Q: What does PBEsol give for orthorhombic MoGe₂?
A: The mean density of states in a window of roughly ±0.4 eV centred on EF is 0.157 states/eV per atom.

Q: What does HSEsol give for Ge on the Au site in fluorite-type AuIn₂ (on 1 of 8 sublattice sites)?
A: The mean density of states in a window of roughly ±0.4 eV centred on EF is 0.303 states/eV per atom.

Task: estimate the PBEsol result for NbV₂W₉ [Immm] (remark: doubtful: the average over energy may be far from the value at the Fermi level itself, and can even change the other way).
Answer: mean density of states in a window of roughly ±0.4 eV centred on EF 0.447 states/eV per atom

Task: estimate the r2SCAN result for Ta on the Nb site in NbW₆Mo [Cmmm] (on 1 of 4 sublattice sites).
Answer: mean density of states in a window of roughly ±0.4 eV centred on EF 0.387 states/eV per atom

Task: estimate the HSE12s result for TaMo₇Ga₄C₄ [C2/m] (near configuration).
Answer: mean density of states in a window of roughly ±0.4 eV centred on EF 0.462 states/eV per atom

Task: estimate the r2SCAN result for a neutral Ag monovacancy (site 4 of 5) in Ag₅In₃ [P3m1] (32-site supercell).
Answer: mean density of states in a window of roughly ±0.4 eV centred on EF 0.316 states/eV per atom

Q: What does vdW-DF-cx give for neutral Cu on the Ru site in RuCu₂O₅ [C2/m] (32-site supercell)?
A: The mean density of states in a window of roughly ±0.4 eV centred on EF is 0.583 states/eV per atom.

Q: What does HSE06 give for Rh on the Pt site in orthorhombic PtSi [Pnma] (doped with 25% rhodium)?
A: The mean density of states in a window of roughly ±0.4 eV centred on EF is 0.181 states/eV per atom.